DFT results

When an ultrathin sheet of gamma-H4NBr (P4/nmm, No. 129) (1-layer) is calculated with HSE06+D3, the calculated minimum direct band gap is 6.171 eV and the hole effective mass (harmonic mean over directions) is 6.225 m_0. We ran GGA-PBEsol on Ba2InO3Cl (P4/nmm, No. 129) and found that its calculated minimum direct band gap is 2.659 eV. We ran HSEsol on the (001) surface of SiSn (I213) (3.6 Å film, hydrogen-capped) and found that its calculated minimum direct band gap is 2.659 eV. When the (010) surface of AuSnSbTe3 (P21/m) (4.3 Å film) is calculated with mTASK, the calculated minimum direct band gap is 1.396 eV. We ran HSE on the (1 0 0) KGeNO surface (Pca21, No. 29) (8.6 Å thin film) and found that its calculated minimum direct band gap is 3.570 eV. In experiments on bulk Ga0.5In0.5Sb (alloy, F-43m), the band gap is 0.34 eV. When the (010) surface of InGaSb2 (Pmn21) (18.0 Å film) is calculated with HSE, the calculated minimum direct band gap is 0.831 eV. When the (1 0 0) ordered In0.6Ga0.4P surface (I-4m2, No. 119) (6.0 Å thin film) is calculated with r²SCAN, the calculated minimum direct band gap is 1.106 eV. We ran HSE on the (1 1 0) SrSn2Se3 surface (Pmc21, No. 26) (11.3 Å thin film) and found that its calculated minimum direct band gap is 1.283 eV. We ran HSE on the (0 0 1) LuScO3 surface (Pnma, No. 62) (10.6 Å thin film) and found that its calculated minimum direct band gap is 4.969 eV. When an ultrathin sheet of InGa2Te2Se (Cm, No. 8) (2-layer) is calculated with HSE06+D3, the calculated minimum direct band gap is 1.998 eV. In experiments on bulk SnO2 (rutile, P42/mnm), the band gap is 3.6 eV (direct, low temperature). When the (1 0 1) rutile SnO2 surface (13.3 Å thin film) is calculated with PBEsol+D3(BJ), the calculated minimum direct band gap is 0.612 eV. When the (11-20) surface of MgPb2Sn2S5 (R3m) (8.0 Å film) is calculated with HSE, the calculated minimum direct band gap is 2.176 eV. We ran HSE on the (1 0 0) ordered SnS0.2Se0.8 surface (I4/mmm, No. 139) (4.2 Å thin film) and found that its calculated minimum direct band gap is 1.958 eV. When the (0 0 1) BaTiS4 surface (C2/c, No. 15) (11.1 Å thin film) is calculated with HSE, the calculated minimum direct band gap is 2.287 eV. We ran HISS on LiTaCoGa (F-43m, No. 216) and found that its calculated minimum direct band gap is 2.218 eV. We ran EV93 on the (1 0 0) ZrS2 surface (P21/m, No. 11) (4.8 Å thin film) and found that its calculated minimum direct band gap is 1.263 eV.